Calculated properties

Calculations on Sr5GeAs2 (space group Pnma) with r²SCAN yield a formation energy of -1.07 eV/atom.
Calculations on SrMg3In (space group I4mm) with r²SCAN yield a formation energy of -0.18 eV/atom.
With r2SCAN+rVV10, we obtain for monoclinic S3Ti2 (space group P21/m) a formation energy of -1.64 eV/atom.
Calculations on monoclinic BLuMnO5 (space group P21/c) with r2SCAN+U yield a formation energy of -2.81 eV/atom.